orthorhombic InB3N2Sb2 [Pmm2] was studied in TM (remark: doubtful: it includes the strain energy of another functional's geometry), where its formation energy equals 0.9 eV/atom.